silicon [Fd-3m, cubic], decohesion at a (111) layer of zinc atoms substituting for silicon, 1.95 Zn atoms/nm² (1 per 4 primitive surface cells), charge-neutral supercell, cleaved between atomic layers 2.36 Å apart by r2SCAN+rVV10 on r2SCAN geometries (remark: not checked against measurements; may depend on the slab's thickness; less certain, as the guest may lift the face's reconstruction) => change in the relaxed work of separation per Zn atom (its segregation energy from the crystal to the new surface, negative if it embrittles) -1.68 eV, relative change in the relaxed work of separation (from the pure crystal's) -15.9 %, relaxed work of separation (both faces together) 2.78 J/m²